CsI2Br (cesium bromodiiodide) (Pnma, No. 62), (001)-oriented surface, 14.5 Å thick by DFT-PBEsol → conduction band minimum below the vacuum level 4.03 eV
(11-20) Sc2InS surface (R3m, No. 160), 5.3 Å thick by vdW-DF3-opt2 → surface energy σ 1.23 J m-2
(10-10) HfZr2Co3 surface (P-3m1, No. 164), 3.8 Å thick by DFT-PBEsol → ⟨d_NN⟩ 2.413 Å, slab thickness between the outermost nuclei 2.704 Å, shortest interatomic distance 2.292 Å
(10-10) MoCr2 surface (P63/mmc, No. 194), 12.4 Å thick by TM → theoretical VBM–CBM gap 0.00 eV
(100) Nb5Au surface (Cmmm, No. 65), 4.6 Å thick by DFT-r2SCAN → ⟨d_NN⟩ 2.774 Å, slab thickness between the outermost nuclei 3.639 Å, shortest interatomic distance 2.754 Å
YRhInGa4 (P4/mmm, No. 123), Sn substituting for Ga, 1-in-16 replacement by DFT-HSE06 → substitutional energy 0.50 eV
BaSrMg2Si2 (P4mm, No. 99), neutral Sr-on-Mg antisite defect, 24-atom host supercell by optPBE-vdW → density of states within about 0.4 eV of the Fermi energy 0.171 states/eV per atom
LiUN2 (I41/amd), (001) surface, 11.0 Å film by DFT-r2SCAN → total magnetic moment per atom 0.25 μB/atom
Si5C7 (Pm, No. 6), neutral C vacancy defect (site 5 of 7), in the silicon-rich limit, using a cell of 24 atoms by WC (remark: doubtful: it includes the strain energy of another functional's geometry) → ΔE_f 1.74 eV
μ-Ta6Ni7 by DFT-r2SCAN → atomic volume 13.6 Å3/atom
Rb2NiS2 (Immm, No. 71), As substituting for S, dopant: As, 25% by SCAN → total spin magnetic moment of the cell 1 μB, largest atomic spin magnetic moment 0.408 μB
Fe4CoNi3 (I4/mmm, No. 139), Pt substituting for Ni (next to 2 Co, 8 Fe and 2 Ni), 1-in-12 replacement by GAM → density of states within about 0.4 eV of the Fermi energy 0.832 states/eV per atom, DOS spin polarization near E_F -68.06 %, total spin magnetic moment of the cell 58.98 μB, largest atomic spin magnetic moment 2.826 μB
SnGe4SiN8 (I-4, No. 82), neutral N vacancy defect (next to 2 Ge and 1 Si), 28-atom host supercell by DFT-r2SCAN → total spin magnetic moment of the cell 1 μB, largest atomic spin magnetic moment 0.110 μB
Ni2BiSbAsP (P21, No. 4) by DFT-HSE06 → density of states within about 0.4 eV of the Fermi energy 0.263 states/eV per atom
KNa2CrO4 (I-42m), (100) surface, 8.6 Å film by r²SCAN+rVV10 → conduction band minimum below the vacuum level 3.80 eV
(10-10) Mg2RhSi surface (P63/mmc, No. 194), 10.8 Å thick by HSE03 → theoretical VBM–CBM gap 0.00 eV